compound  case  method  remark  lower limit of log₁₀[r_uptake(H-terminated Si)/r_uptake(SiO2)] at 250 °C  lower limit of log₁₀[r_uptake(H-terminated Si)/r_uptake(SiO2)] at 400 °C  lower limit of log₁₀[r_uptake(H-terminated Si)/r_uptake(SiO2)] at 550 °C  upper bound on log10 of the ratio of the uptake rate on H-terminated Si to that on SiO2 at 250 °C  upper bound on log10 of the ratio of the uptake rate on H-terminated Si to that on SiO2 at 400 °C  upper bound on log10 of the ratio of the uptake rate on H-terminated Si to that on SiO2 at 550 °C
H/Si(100)-(2×1) (1 H per dimer atom) vs a-SiO2 (OH density 4.1 nm⁻²)  initial uptake of Si2Cl6 with no inhibitor, precursor gas at 10 Pa  transition-state theory on r2SCAN+rVV10 (no better than guessing on published processes)  this method missed its lab check on sticking probabilities; first steps on ideal surfaces, not a film's selectivity; one patch of a glass that a learned potential made; the limits are for a further step that takes 1 s or no time; the slab has a lower form; this approach missed its lab check on selectivity; uptake on SiO2 may be too low  -12.1  -9.1  -7.3  -8.9  -6.7  -5.3